{"compound": "brownmillerite-type Ca₂MnAlO₅", "method": "GGA-PBEsol", "remark": "doubtful: it relaxed to a cell whose proportions differ from the given one's by over 8%", "electronic DOS in a window of about ±0.4 eV centered on the Fermi energy [states/eV per atom]": 0.090, "spin polarisation of the electronic states near the Fermi level [%]": 75.67, "maximum local spin moment [Bohr magnetons]": 3.307}
{"compound": "Mg4Au3As", "space_group": "R-3m", "system": "Cd substituting for Au (14-fold site), 1 in 12", "method": "HSE", "electronic DOS in a window of about ±0.4 eV centered on the Fermi energy [states/eV per atom]": 0.246}
{"compound": "Sn₃Te", "space_group": "P4/mmm", "system": "iodine on the tellurium site (I_Te), site fraction 1/8", "method": "SCAN+rVV10", "electronic DOS in a window of about ±0.4 eV centered on the Fermi energy [states/eV per atom]": 0.465}
{"compound": "CoIn₅", "space_group": "I4/mcm", "system": "nickel on the cobalt site (Ni_Co), site fraction 1/4", "method": "DFT-LDA", "electronic DOS in a window of about ±0.4 eV centered on the Fermi energy [states/eV per atom]": 0.511}
{"compound": "ZrMoN2", "space_group": "R-3", "method": "v2-sregTM", "electronic DOS in a window of about ±0.4 eV centered on the Fermi energy [states/eV per atom]": 0.318}
{"compound": "NbWS3Te", "space_group": "Pmm2", "system": "Fe substituting for W (6-fold site), 25% Fe", "method": "HISS", "electronic DOS in a window of about ±0.4 eV centered on the Fermi energy [states/eV per atom]": 0.217}
{"compound": "TaVMo₆", "space_group": "P4/mmm", "system": "neutral vanadium on the molybdenum site (site 2 of 3), 32 atoms/cell", "method": "r²SCAN+SOC", "electronic DOS in a window of about ±0.4 eV centered on the Fermi energy [states/eV per atom]": 0.522}
{"compound": "MgCu2SnTe4", "space_group": "P-42m", "system": "Sb substituting for Te, 1 in 16", "method": "HISS", "electronic DOS in a window of about ±0.4 eV centered on the Fermi energy [states/eV per atom]": 0.197}
{"compound": "W₃VS₇Te", "space_group": "P3m1", "method": "vdW-DF-C09", "electronic DOS in a window of about ±0.4 eV centered on the Fermi energy [states/eV per atom]": 0.215, "spin polarisation of the electronic states near the Fermi level [%]": -13.09, "maximum local spin moment [Bohr magnetons]": 0.509}
{"compound": "ordered Ba₀.₅Sr₀.₅GaAl", "space_group": "P4mm", "method": "HSE", "electronic DOS in a window of about ±0.4 eV centered on the Fermi energy [states/eV per atom]": 0.230}
{"compound": "FePdNi₂N", "space_group": "P4/mmm", "system": "zinc on the iron site (Zn_Fe), site fraction 1/6", "method": "HSE", "electronic DOS in a window of about ±0.4 eV centered on the Fermi energy [states/eV per atom]": 0.229, "spin polarisation of the electronic states near the Fermi level [%]": -45.77, "M_tot per cell [Bohr magnetons]": 23.89, "maximum local spin moment [Bohr magnetons]": 3.237}
{"compound": "ThSi2-type YSi₂", "space_group": "I4₁/amd", "system": "lanthanum on the yttrium site (La_Y), site fraction 1/10", "method": "MS1", "electronic DOS in a window of about ±0.4 eV centered on the Fermi energy [states/eV per atom]": 0.449}